Computed values

Task: estimate the DFT-r2SCAN result for C on O's site in MgO [Fm-3m] (charge +4, C relaxed off the site, like an interstitial beside a vacancy).
Answer: d(C–Mg) for the 5th–7th nearest Mg atoms among those neighbouring C or its original site 3.60 Å and C–Mg stretching force constant for the 5th to 7th nearest Mg among the neighbors of C and of its initial site 0.4 eV/Å²